Computed values

- tetragonal BaSrCaWO₆ (I4̄, No. 82): DFT (PBEsol) (remark: doubtful: the cell and its end members may not have kept one structure) mixing energy relative to Ba₂CaWO₆ and Sr₂CaWO₆ in the I4/m structure 3.392 meV/atom